monoclinic Ag2F8RhSr [P2/m, No. 10]; r²SCAN; bulk modulus 56 GPa
ZrTi2Ni2 [P4/mbm]; r²SCAN; reflectance (450 nm) 53 %; reflectance (550 nm) 55 %; reflectance (633 nm) 60 %; reflectance (650 nm) 61 %
hexagonal Mg6SrZn4 [P-6m2, No. 187]; r²SCAN (remark: metallic, and in good metals electrons carry most of the heat); bulk over shear modulus 1.57; longitudinal sound speed 4.86 km/s; transverse sound speed 2.85 km/s; mean sound speed 3.16 km/s; Debye temperature 340 K; minimum lattice thermal conductivity 0.77 W/(m K)
rhombohedral Cu3SeTe3Ti [R3m, No. 160]; r2SCAN+rVV10; electrons per atom (filled shells, Te 5p) 4.5; band centre from the Fermi level (filled shells, Te 5p) -2.62 eV; electrons per atom (filled shells, Se 4p) 4.7; band centre from the Fermi level (filled shells, Se 4p) -3.14 eV
rhombohedral Au6Ba2CuSi [R-3m, No. 166]; r²SCAN; width of hyperbolic range 0.00 eV; mean interband ε2 from 800 to 2500 nm 26
tetragonal Cd2Cl7InRb2 [I4/mmm, No. 139]; r2SCAN+rVV10; electron effective mass 0.49 electron masses
tetragonal Ca2IrNZn [P4/mmm, No. 123]; r²SCAN; states at the Fermi level per eV per atom of its element (Ca 3d) 0.23; states at the Fermi level per eV per atom of its element (Ir 5d) 0.19; states at the Fermi level per eV per atom of its element (Zn 3d) 0.002; states at the Fermi level per eV per atom of its element (N 2p) 0.10
Nb4GeB [P4/mcc]; r²SCAN; states at the Fermi level per eV per atom of its element (Nb 4d) 0.56; states at the Fermi level per eV per atom of its element (Ge 4s) 0.007; states at the Fermi level per eV per atom of its element (Ge 4p) 0.068; states at the Fermi level per eV per atom of its element (B 2p) 0.082
orthorhombic C12H12N4NiO4 [Fddd, No. 70]; r2SCAN+rVV10; electrons per atom (filled shells, N 2p) 3.9; band centre from the valence band top (filled shells, N 2p) -5.35 eV; electrons per atom (filled shells, H 1s) 0.6; band centre from the valence band top (filled shells, H 1s) -6.93 eV
tetragonal Ag2Ba5Ga [I4/mcm, No. 140]; r²SCAN; calculated band gap 0.00 eV
monoclinic As4Co3Mn [P2/m, No. 10]; r²SCAN; field gradient Vzz (Mn) -4.81 ×10²¹ V/m²; field gradient's asymmetry (Mn) 0.20; quadrupole coupling size (Mn) 38.3 MHz; highest NQR line (Mn) 11.4 MHz
YSb2 [C2/m]; r2SCAN+rVV10; resistivity times mean free path along worst axis 100 ×10⁻¹⁶ Ω m²
orthorhombic Ag2GeMgS4 [Pmn2_1, No. 31]; r²SCAN; mean Bader basin volume (Ag) 22.2 Å³; mean Bader basin volume (Mg) 6.5 Å³; mean Bader basin volume (Ge) 13.0 Å³; mean Bader basin volume (S) 28.7 Å³
tetragonal AgIn5Zr4 [P4/mmm, No. 123]; r²SCAN; unscreened plasma energy of free electrons 4.46 eV; least unscreened plasma energy over polarisations 3.34 eV; lowest plasmon 14.02 eV; sunlight absorbed by an opaque piece 46 %; daylight through a 10 nm film 23 %; width of hyperbolic range 0.00 eV
tetragonal MnO6RuSr2 [I4/m, No. 87]; r2SCAN+U; formation energy -2.37 eV per atom
trigonal InNb3V8 [P3m1, No. 156]; r²SCAN; magnetic moment 0.00 μB per atom